DFT results

r²SCAN gives EuBe13 (Fm-3c) a Eu local moment of 6.62 Bohr magnetons.

r2SCAN+rVV10 predicts that PtMn2Te6 (P-31m) has a Mn local moment of 3.69 Bohr magnetons and a Te local moment of -0.13 Bohr magnetons.